Task: estimate the DFT-PBEsol result for BiInSb2Te6 [Imm2] (remark: without LO-TO splitting).
Answer: highest phonon wavenumber at q = 0 (without LO–TO splitting) 138 cm-1

Q: What does DFT-r2SCAN give for Hf₃ZrC [Pm3̄m]?
A: The polycrystalline shear modulus in the Voigt-Reuss-Hill approximation is 60.01 GPa, the aggregate Young's modulus Y (VRH) is 158.0 GPa, the second-order elastic constant C11 is 215.8 GPa, the second-order elastic constant C12 is 107.2 GPa, the second-order elastic constant C44 is 64.17 GPa and the isotropic Poisson ratio (VRH) is 0.316.

Q: What does SCAN+rVV10 give for Ba₂Y₂LiAg₃ [I4mm] (remark: doubtful: the cell isn't fully relaxed)?
A: The E_form is -0.2 eV/atom.

Q: What does r2SCAN+D3(BJ) give for MgAcGeBr [R3̄m] (pressurized to 1.5 GPa) (remark: without LO-TO splitting)?
A: The highest phonon wavenumber at q = 0 (without LO–TO splitting) is 288 cm-1.

Task: estimate the GLLB-SC result for ordered In₀.₅Al₀.₅N [R3m] (-1.6% equibiaxial strain in (101̄0)).
Answer: computed energy gap 1.9 eV
Experimentally, In0.5Al0.5N (alloy, wurtzite, P63mc) has an optical gap of 2.56 eV (film, sputtered on sapphire, degenerate n-type 10^20-10^21 cm-3, Burstein-Moss shifted).

Task: estimate the DFT-PBEsol result for VWRhPt [Pmmm].
Answer: volume 14 Å³/atom

Q: What does DFT-PBEsol give for NbMo₂Cu [P4/mmm] (remark: without LO-TO splitting)?
A: The highest phonon wavenumber at q = 0 (without LO–TO splitting) is 262 cm-1.

Q: What does MACE-MPA-0 (machine-learned potential) give for Sc₂As [P4/nmm] (remark: without LO-TO splitting)?
A: The highest phonon wavenumber at q = 0 (without LO–TO splitting) is 280 cm-1.